We ran DFT (LDA) on TaNb6Pd (space group I4/mmm) and found that its electronic DOS in a window of about ±0.2 eV centered on the Fermi energy is 0.814 states/eV per atom.

We ran DFT (LDA) on NbWO4 (space group P2/m, no. 10) and found that its electronic DOS in a window of about ±0.2 eV centered on the Fermi energy is 0.576 states/eV per atom.

When Zr3Zn (space group I4/mmm, no. 139) is calculated with DFT-HSE06, the electronic DOS in a window of about ±0.2 eV centered on the Fermi energy is 0.543 states/eV per atom and the ⟨vF⟩ is 3.615 10⁵ m/s.

We ran N12 on MoSbBi (space group I4/mmm) (+1.5% biaxial strain in the (001) plane, other dimensions held) and found that its electronic DOS in a window of about ±0.2 eV centered on the Fermi energy is 0.581 states/eV per atom.

When DyCuP2 (space group I-4m2, no. 119) is calculated with DFT-HSE06, the electronic DOS in a window of about ±0.2 eV centered on the Fermi energy is 0.199 states/eV per atom, the spin polarization near the Fermi level is -0.32 % and the maximum local spin moment is 5.031 Bohr magnetons.

When InRh2NiC (space group P4/mmm, no. 123) is calculated with SCAN+rVV10, the electronic DOS in a window of about ±0.2 eV centered on the Fermi energy is 0.572 states/eV per atom.

We ran DFT (LDA) on LaCd2SnGe (space group I4mm, no. 107) and found that its electronic DOS in a window of about ±0.2 eV centered on the Fermi energy is 0.306 states/eV per atom.

We ran DFT-r2SCAN on ZrAgCuSn (space group F-43m, no. 216) and found that its electronic DOS in a window of about ±0.2 eV centered on the Fermi energy is 0.453 states/eV per atom and its ⟨vF⟩ is 4.759 10⁵ m/s.